When YTiRuO6 (P1) is calculated with r2SCAN, with HSE06's ε∞, the maximum zone-center phonon frequency with LO-TO splitting is 841 cm^-1 and the birefringence Δn at zero frequency is 1.34.
When the (112) surface of Nb5TcNi2B6 (Cm) (no spin) is calculated with r2SCAN, the surface energy σ is 3.41 J m-2.